{"formula": "substitutional zinc on an ruthenium site in a-Ru72B28", "case": "mean value over the sites sampled", "xc": "r²SCAN", "remark": "not checked against measurements; a learned potential made the glass; some hops differ from the host atom's; sites were chosen for an easy hop of the host's atom", "dopant–vacancy pair binding energy, adjacent Ru vacancy, positive if attractive [eV]": 0.22}
{"formula": "reactant complex of the gas-phase oxidative addition Rh(C2H4)(acac) + N2H4 → Rh(C2H4)(acac)(NH2)2", "case": "singlet; acac: acetylacetonate", "xc": "ωB97X-D3(BJ)", "interatomic distance for the N–N bond that undergoes cleavage [Å]": 1.46, "Mayer bond index of the scissile N–N bond": 1.04, "rhodium–nitrogen distance of the shorter bond formed during the reaction [Å]": 2.05, "bond order from Mayer analysis of the shorter Rh–N bond formed on going from reactants to products": 0.54, "Rh···N separation for the longer bond made in the reaction [Å]": 2.99, "Mayer bond order (MBO) of the longer Rh–N bond made in the reaction": 0.04}